r²SCAN run on Ni3AuGa2 (space group P4/mmm) finished: interband ε2 (0.5 eV) = 39, interband ε2 (0.75 eV) = 24, interband ε2 (1 eV) = 34, interband ε2 (1.25 eV) = 26, interband ε2 (1.5 eV) = 19, interband ε2 (2 eV) = 12
r²SCAN run on La2Zn5Al3 (space group Ibam) finished: interband ε2 (0.5 eV) = 36, interband ε2 (0.75 eV) = 21, interband ε2 (1 eV) = 22, interband ε2 (1.25 eV) = 25, interband ε2 (1.5 eV) = 22, interband ε2 (2 eV) = 22
r²SCAN run on NbPtCu (space group P-6m2) finished: interband ε2 (3 eV) = 19, interband ε2 (5 eV) = 9.1
r²SCAN run on Ca2Pt4CuAs3 (space group P-4m2) finished: interband ε2 (3 eV) = 9.4, interband ε2 (5 eV) = 6.3
r²SCAN run on BaPtAl (space group Pnma) finished: interband ε2 (3 eV) = 4.9, interband ε2 (5 eV) = 4.5
r²SCAN run on TaNb14Pt (space group Cmmm) finished: interband ε2 (0.5 eV) = 122, interband ε2 (0.75 eV) = 58, interband ε2 (1 eV) = 49, interband ε2 (1.25 eV) = 35, interband ε2 (1.5 eV) = 27, interband ε2 (2 eV) = 23
r²SCAN run on Ag2Ga4Al3 (space group C2/m) finished: interband ε2 (3 eV) = 14, interband ε2 (5 eV) = 2.7
r²SCAN run on YZr2Ga2 (space group P4/mbm) finished: interband ε2 (3 eV) = 11, interband ε2 (5 eV) = 7.7
r²SCAN+rVV10 run on PdInTe4 (space group C2/m) finished: interband ε2 (3 eV) = 11, interband ε2 (5 eV) = 5.1
r²SCAN run on BaRhP (space group P2_13) finished: interband ε2 (3 eV) = 11, interband ε2 (5 eV) = 5.4
r²SCAN run on Sr2AgIn2 (space group C2/m) finished: interband ε2 (3 eV) = 7.1, interband ε2 (5 eV) = 4.5
r²SCAN run on Ti4Rh3Ir (space group P4/mmm) finished: interband ε2 (3 eV) = 22, interband ε2 (5 eV) = 13
r²SCAN run on Ti3BBi (space group P6_3/mmc) finished: interband ε2 (0.5 eV) = 74, interband ε2 (0.75 eV) = 46, interband ε2 (1 eV) = 44, interband ε2 (1.25 eV) = 37, interband ε2 (1.5 eV) = 21, interband ε2 (2 eV) = 15
r²SCAN run on Mg3Pt2 (space group C2/m) finished: interband ε2 (3 eV) = 7.5, interband ε2 (5 eV) = 4.7
r²SCAN run on Sm2Rh3Ge (space group R-3m) finished: interband ε2 (0.5 eV) = 36, interband ε2 (0.75 eV) = 45, interband ε2 (1 eV) = 31, interband ε2 (1.25 eV) = 35, interband ε2 (1.5 eV) = 32, interband ε2 (2 eV) = 25
r²SCAN run on CaMg3Ag2 (space group P6/mmm) finished: interband ε2 (3 eV) = 4.5, interband ε2 (5 eV) = 2.8